First-principles data

Si (Fd-3m), in shear on (111) along [1-10], other stresses relaxed | RPBE (remark: the same calculation in r2SCAN missed its lab check) | ideal shear strength (first maximum of the true stress) 8.80 GPa
hexagonal aluminium nitride (P6₃mc), wurtzite-type, shear along [11̄00] on (0001) superimposed on a constant 4 GPa hydrostatic pressure, other stresses relaxed, stress and strain excluding the hydrostatic preload | DFT (PBEsol) (remark: not checked against measurements) | ideal shear strength (first maximum of the true stress) 18.2 GPa | engineering shear strain γ at the ideal shear strength 28 %